Calculated properties

Crystal & System & Method & Remark & Vertical emission energy for recombination of a conduction band electron with the defect in charge state 0 [eV] \\
\hline
monoclinic hafnia & Sc replacing Hf, spin state with total moment 1 μB for defect charge 0 and 0 μB for defect charge -1 & HISS & the same atoms are lower as another defect; such values missed their lab check & 4.00 \\